(0001)-oriented β-Si$_3$N$_4$ with 6.0 NH$_2$ and 6.0 NH surface species per nm², band of the rock of NH2 bonded to Si (mixed with the motion of the slab's own bonds; one mode per cell) at the reacting site before the step N-Hf(NH2)(NMe2)2* + NH3 → N-Hf(NH2)2(NMe2)* + HNMe2 (earlier: Hf(NMe2)4 binds at N-H and loses NMe2 as HNMe2, then NH3 replaces the grafted group's NMe2 with NH2, releasing HNMe2), lateral cell size 1.5 nm²; r²SCAN+rVV10; band composition (share of the assigned motion) 57 %
low-cristobalite SiO$_2$(101) (single-silanol coverage: 4.9 nm⁻²), band of the skeletal bend at N bonded to two C and Mo (mixed with the Mo-N stretch of N bonded to two C and Mo; one mode per cell) at the reacting site after the step O-H* + Mo(NtBu)2(NMe2)2 → O-Mo(NtBu)2(NMe2)* + HNMe2, lateral cell size 1.6 nm²; r²SCAN+rVV10 (remark: the product may have lower forms); band composition (share of the assigned motion) 31 %
(2×1) reconstruction of clean Si(001), band of the bend of SiH bonded to B, C and two Si (the higher in wavenumber of 2 such; one mode per cell) at the reacting site after the step BH3(g) → BH2* + H* (at the two atoms of one dimer (bare Si and bare C)), lateral cell size 2.4 nm²; r²SCAN+rVV10 (remark: the product may have lower forms); band composition (share of the assigned motion) 75 %
adsorbate-free monoclinic ZrO$_2$(-111), band of the antisymmetric deformation of CH3 bonded to N (mixed with the umbrella of CH3 bonded to N; the higher in wavenumber of 2 such; 2 modes per cell) at the reacting site after the step SiMe3(NMe2) → SiMe3* + NMe2*, lateral cell size 1.3 nm²; r²SCAN+rVV10 (remark: the product may have lower forms); band composition (share of the assigned motion) 70 %
Ir(111) + 1/4 ML O (fcc hollows, 2×2), band of the skeletal bend at CH bonded to two C and Pt (mixed with the skeletal bend at C bonded to three C and Pt; one mode per cell) at the reacting site after the step Pt(MeCp)Me3 → C9H15Pt* + H* (Pt(MeCp)Me3 dissociates at a C-H bond of the ring's methyl), lateral cell size 1.0 nm²; r²SCAN+rVV10 (remark: the product may have lower forms); band composition (share of the assigned motion) 31 %
(10-10) surface of GaN with one NH$_2$ group bonded to each outermost gallium and one hydrogen atom to each outermost nitrogen, band of the rock of CH3 bonded to Si (the highest in wavenumber of 3 such; 3 modes per cell) at the reacting site after the step N-H* + SiMe3(NMe2) → N-SiMe3* + HNMe2, lateral cell size 1.0 nm²; r²SCAN+rVV10 (remark: the product may have lower forms); band composition (share of the assigned motion) 73 %
hydroxylated α-Al$_2$O$_3$(0001) with a bridging OH density of 15.3 nm⁻², band of the Al-O stretch of OH bonded to two Al (mixed with the bend of OH bonded to two Al; 3 modes per cell) at the reacting site after the step O-H* + MoCl5 → O-MoCl4* + HCl, lateral cell size 1.4 nm²; r²SCAN+rVV10 (remark: the product may have lower forms; less sure, as it couples to atoms that were held); band composition (share of the assigned motion) 57 %